Calculated properties

| Formula | Space group | Functional | Excess of the least direct gap over the band gap by HSE06 with spin-orbit coupling [eV] | Narrowing of HSE06's band gap by spin-orbit coupling [eV] |
|---|---|---|---|---|
| Ca2BiI | R-3m | HSE06 with spin-orbit coupling | 0.11 | 0.54 |